r2SCAN run on Si₂CN₄ (#41), C-site Be (remark: this charge state isn't settled) finished: nearest-neighbor Be-N distance (charge state -1) = 1.45 Å, Δr(Be) from the lattice site, q = -1 = 0.26 Å, nearest-neighbor Be-N distance (charge state -2) = 1.47 Å, Δr(Be) from the lattice site, q = -2 = 0.63 Å